DFT results

Q: What does HSE06 give for Y₄PdGa₁₂ in Im3̄m, #229 (r2SCAN-optimized geometry)?
A: The ρ₀λ product (constant mean free path approximation) is 26.8 ×10⁻¹⁶ Ω m².

Task: estimate the r²SCAN on r²SCAN+rVV10 geometries result for an F atom (bonded to C, and to Hf of the surface; one of 2 alike) of intact adsorbed octafluorocyclobutane on clean (1̄11) face of HfO₂ in the monoclinic phase (surface coverage 0.76 nm⁻²).
Answer: ground-state Bader charge of F -0.67 e, Bader atomic charge q(F) in the core-hole final state, hole charge counted 0.04 e, number of electrons gained by the adsorbate on core-hole formation from Bader analysis, which overestimates the charge transfer 0.08 and spread of the F 1s initial-state shifts across like atoms (highest minus lowest) 0.18 eV

Q: What does r2SCAN give for an O atom (bonded to 2 In and 1 Ga; 3.14 Å from the defect) at interstitial H (charge -1; as H on metal; nearest metals In at 1.8 Å, Zn at 1.9 Å, In at 2.3 Å, Ga at 2.5 Å and Zn at 3.4 Å) in amorphous In-Ga-Zn-O (In:Ga:Zn = 5:1:3) (remark: such values missed their lab check; a learned potential made the glass; usually not the lowest form at this charge)?
A: The ¹⁷O quadrupole coupling C_Q (eQV_zz/h) is 5.51 MHz and the quadrupole asymmetry parameter η is 0.36.

Q: What does ωB97M-V//ωB97X-D3(BJ) give for the gas-phase dissociation ZnEt(nBu)⁺ → Zn(nBu) + C2H5⁺ (remark: not checked against measurements)?
A: The reaction energy for dissociation at 0 K is 2.77 eV.